When a neutral S-on-Mo antisite (next to 3 S and 3 Se) in Mo2S2SeTe in P3m1 (24-atom cell, from the pure elements) is calculated with MACE-MPA-0+D3(BJ) (machine-learned potential), the defect formation energy is 4.7 eV.

When neutral Te_i in rhombohedral Sb2Te3 in R-3m (35-atom supercell at +3% equibiaxial strain parallel to (0001), Te-rich growth conditions) is calculated with r2SCAN+rVV10 (remark: doubtful: it includes the strain energy of another functional's geometry), the defect formation energy is 2.4 eV.

We ran LDA on neutral V_Ni in breithauptite (NiSb) (48-atom host supercell, Sb-rich regime) (remark: doubtful: it includes the strain energy of another functional's geometry) and found that its defect formation energy is 0.3 eV.

When a neutral O vacancy in spinel CdIn2O4 in Fd-3m (28-atom cell, from the pure elements) is calculated with PW91 (remark: doubtful: it includes the strain energy of another functional's geometry), the defect formation energy is 3.6 eV.

When neutral Li_i in Ge2SiN4 in I-42d (28-site supercell, all Δμ = 0 relative to the elemental phases) is calculated with PBEsol, the defect formation energy is 2.6 eV.

We ran r2SCAN+SOC on neutral V_Al (12-fold site) in Al6ThLu in P-6m2 (24-site supercell, all Δμ = 0 relative to the elemental phases) (remark: doubtful: it includes the strain energy of another functional's geometry) and found that its defect formation energy is 1.7 eV.

When neutral V_Te (site 2 of 4) in Cd3SeTe2 in P3m1 (36-site supercell, all Δμ = 0 relative to the elemental phases) is calculated with SevenNet-l3i5 (machine-learned potential), the defect formation energy is 2.5 eV.

When neutral V_Mg (12-fold site) in hexagonal Laves phase Mg2Ca (36-atom host supercell, Mg-rich regime) is calculated with r2SCAN (remark: doubtful), the defect formation energy is 1.0 eV.